{"compound": "Hg4ZnS3Se2", "space_group": "R3m, #160", "method": "DFT (LDA)", "remark": "doubtful: it includes the strain energy of another functional's geometry", "formation energy per atom [eV per atom]": -0.29}
{"compound": "wurtz-stannite Ag2ZnSiS4", "method": "mBEEF", "formation energy per atom [eV per atom]": -0.57}
{"compound": "La2InSi2", "space_group": "Immm, #71", "method": "PET-MAD-S 1.6 (machine-learned potential)", "formation energy per atom [eV per atom]": -0.73}
{"compound": "Zn6TiO8", "space_group": "Fm-3m, #225", "method": "optPBE-vdW", "formation energy per atom [eV per atom]": -1.79}
{"compound": "MgZr3Au2NiAl2", "space_group": "Amm2, #38", "method": "PET-OMat-S (machine-learned potential)", "formation energy per atom [eV per atom]": -0.56}
{"compound": "LaNiGe2Si", "space_group": "I4mm, #107", "method": "r2SCAN+rVV10", "formation energy per atom [eV per atom]": -0.67}
{"compound": "Ag2As", "space_group": "P4/nmm, #129", "method": "rMS-RPBEl", "remark": "doubtful: it includes the strain energy of another functional's geometry", "formation energy per atom [eV per atom]": 0.11}
{"compound": "YNi3Ga2", "space_group": "Cmmm, #65", "method": "r2SCAN-L", "remark": "doubtful: it includes the strain energy of another functional's geometry", "formation energy per atom [eV per atom]": -0.53}
{"compound": "W2CuGa", "space_group": "Pmmm", "method": "DFT (LDA)", "remark": "doubtful: it includes the strain energy of another functional's geometry", "formation energy per atom [eV per atom]": 0.28}
{"compound": "TiMo2", "space_group": "Cmme, #67", "method": "PET-OMat-S (machine-learned potential)", "formation energy per atom [eV per atom]": -0.02}
{"compound": "Hf2CAs", "space_group": "R3m, #160", "method": "DFT-r2SCAN", "formation energy per atom [eV per atom]": -1.07}
{"compound": "La6Te4SO", "space_group": "C2/m, #12", "method": "DFT-HSE06", "formation energy per atom [eV per atom]": -1.98}
{"compound": "Ti2Pt2AlSb", "space_group": "I-42d, #122", "method": "DFT-r2SCAN", "formation energy per atom [eV per atom]": -1.01}
{"compound": "Ta3NbV2C6", "space_group": "P4mm", "method": "optB88-vdW", "formation energy per atom [eV per atom]": -0.60}
{"compound": "ZrNbWN3", "space_group": "P-3m1, #164", "method": "vdW-DF", "remark": "doubtful: it includes the strain energy of another functional's geometry", "formation energy per atom [eV per atom]": -1.09}
{"compound": "SrTiSi2O7", "space_group": "Cmcm, #63", "method": "vdW-DF-cx", "remark": "doubtful: it includes the strain energy of another functional's geometry", "formation energy per atom [eV per atom]": -3.13}
{"compound": "Ta4Pt3", "space_group": "P6/mmm, #191", "method": "DFT-r2SCAN", "formation energy per atom [eV per atom]": -0.52}
{"compound": "NbMo3Pd8", "space_group": "C2/m", "method": "DFT-HSE06", "formation energy per atom [eV per atom]": -0.23}
{"compound": "Ti3W3Ge2Si", "space_group": "P-62m", "method": "DFT (LDA)", "remark": "doubtful: it includes the strain energy of another functional's geometry", "formation energy per atom [eV per atom]": -0.43}
{"compound": "HfTaS3Se", "space_group": "P3m1, #156", "method": "r2SCAN-L", "remark": "doubtful: it includes the strain energy of another functional's geometry", "formation energy per atom [eV per atom]": -1.35}
{"compound": "In3GaP3Sb", "space_group": "R3m, #160", "method": "DFT-HSE06", "formation energy per atom [eV per atom]": -0.31}
{"compound": "ZrTi2InC", "space_group": "P4/mmm, #123", "method": "DFT-PBEsol", "formation energy per atom [eV per atom]": -0.61}
{"compound": "MnCo4Ga3", "space_group": "R-3m, #166", "method": "DFT-HSE06", "remark": "doubtful", "formation energy per atom [eV per atom]": -0.21}
{"compound": "PoTeSe4", "space_group": "C2, #5", "method": "DFT (LDA)", "remark": "doubtful: it relaxed to a cell whose proportions differ from the given one's by over 8%", "formation energy per atom [eV per atom]": -0.03}
{"compound": "Gd2AsN", "space_group": "P4/mmm", "method": "DFT-PBEsol", "formation energy per atom [eV per atom]": -1.21}
{"compound": "Sr2AuAl7", "space_group": "P-4m2, #115", "method": "DFT-r2SCAN", "formation energy per atom [eV per atom]": -0.37}
{"compound": "Hg2OTe", "space_group": "Cm, #8", "method": "SOGGA", "formation energy per atom [eV per atom]": -0.12}
{"compound": "Mg2Zn3Se4Te", "space_group": "Imm2, #44", "method": "DFT-r2SCAN", "formation energy per atom [eV per atom]": -1.00}
{"compound": "BaSr3ZnAu", "space_group": "Pmm2, #25", "method": "DFT-HSE06", "remark": "doubtful: it relaxed to a cell whose proportions differ from the given one's by over 8%", "formation energy per atom [eV per atom]": -0.20}
{"compound": "Zr6Ti4CuAg", "space_group": "I4/mmm, #139", "method": "DFT-HSE06", "formation energy per atom [eV per atom]": 0.03}
{"compound": "NbWV2Ge2", "space_group": "P4mm, #99", "method": "PET-MAD-S 1.6 (machine-learned potential)", "formation energy per atom [eV per atom]": -0.26}
{"compound": "BaMnAs", "space_group": "P4/nmm, #129", "method": "DFT-HSE06", "remark": "doubtful: it relaxed to a cell whose proportions differ from the given one's by over 8%", "formation energy per atom [eV per atom]": -0.81}